First-principles data

bare Cu(111) versus hydroxylated monoclinic ZrO2(-111), with 4.5 bridging OH per nm², initial uptake of tetrakis(ethylmethylamido)hafnium with no inhibitor, precursor gas at 10 Pa; transition-state theory on optB88-vdW//r2SCAN+rVV10 (no better than guessing on published processes) (remark: r2SCAN+rVV10 missed its lab check on sticking probabilities; first steps on ideal surfaces, not a film's selectivity; this approach missed its lab check on selectivity; uptake on Cu(111) may be too high; uptake on ZrO2 may be too high); orders of magnitude by which uptake on Cu(111) is faster than on ZrO2 at 150 °C 0.0; orders of magnitude by which uptake on Cu(111) is faster than on ZrO2 at 250 °C 0.0; orders of magnitude by which uptake on Cu(111) is faster than on ZrO2 at 350 °C -0.3